Calculated properties

## triclinic Ru₄Al₇Sb (space group P1̄), two widely spaced dopants
r2SCAN results
remark: doubtful: the cells may differ in a second way, such as a distortion that only some of them made, so their differences needn't come from the stated change
defect–defect interaction energy (negative if attractive): -0.712 eV

## SnTeS₄, substitutional bismuth impurity at the tin site (Bi(Sn)) in a sheet, 1 out of 12
r2SCAN results
E_vac − E_F: 6.22 eV

## orthorhombic NbWMo₂ (space group Immm), (010) surface, 9.0 Å slab
r2SCAN+rVV10 results
DOS within ~0.2 eV of E_F: 0.668 states/eV per atom

## trigonal BaRhSbO₆ (space group P312), substitutional platinum impurity at the rhodium site (Pt(Rh)), 1 out of 6
Hartree-Fock results
remark: doubtful: the cells may be in different spin or electronic states, so their differences needn't come from the stated change
maximum local spin moment: 1.565 μ_B

## Ir3S8 (space group R-3), Se substituting for S (4-fold site), 1 in 24
PBEsol results
DOS within ~0.4 eV of E_F: 0.293 states/eV per atom

## tetragonal La₂Cu₃Ga₄Al (space group P4̄m2), substitutional hafnium impurity at the lanthanum site (Hf(La)), 1 out of 8
HISS results
DOS within ~0.4 eV of E_F: 0.337 states/eV per atom

## Fe2Hf3Si4 (space group C2/m), neutral Fe-on-Si antisite (next to 1 Fe and 2 Si), 36-atom cell
r2SCAN results
remark: doubtful: the cells may be in different spin or electronic states, so their differences needn't come from the stated change
DOS within ~0.4 eV of E_F: 0.465 states/eV per atom
total magnetic moment per cell: 3.592 μ_B

## NiAs-type PtSn (space group P63/mmc)
PBEsol results
DOS within ~0.4 eV of E_F: 0.378 states/eV per atom

## orthorhombic zinc metasilicate (space group Ibam), substitutional niobium impurity at the zinc site (Nb(Zn)), 12.5% Nb doping
PBEsol results
remark: doubtful: the moment doesn't fit the electron count, so bands are partly filled on this k-mesh
total magnetic moment per cell: 2.882 μ_B
maximum local spin moment: 1.368 μ_B

## monoclinic MnAu₈Cu₂ (space group C2/m)
PET-OMat-S (machine-learned potential) results
mean atomic volume: 16.6 Å³ per atom

## Ti2Ni-type Hf₂Rh, substitutional zirconium impurity at the hafnium site (Zr(Hf)) (6-fold site), 1 out of 16
r2SCAN+SOC results
remark: doubtful: it includes the strain energy of another functional's geometry
ΔE_sub: 0.09 eV

## monoclinic Mg₃CdHg₄Se₈ (space group C2)
HSE06 results
remark: doubtful: it includes the strain energy of another functional's geometry
mixing energy relative to MgHgSe₂ and CdHgSe₂ in the C2/c structure: 0.545 meV/atom

## tetragonal SrRh₂Ga₂ (space group I4/mmm), (100) surface, 8.6 Å slab
HSE06 results
DOS within ~0.2 eV of E_F: 0.243 states/eV per atom

## tetragonal WRuNi₂ (space group I4/mmm), (100) surface, 7.3 Å slab
optPBE-vdW results
DOS within ~0.2 eV of E_F: 1.062 states/eV per atom

## trigonal WCo₄Al (space group P3̄m1), (101̄0) surface, 12.0 Å slab
PBEsol+DMFT results
calculated bandgap: 0.00 eV

## tetragonal MgNi₄P₂ (space group P4₂/mnm), neutral nickel on the magnesium site (Ni(Mg)), 28-atom supercell, referenced to the pure elements
HSE06 results
remark: doubtful: it includes the strain energy of another functional's geometry
formation energy E_f: 1.22 eV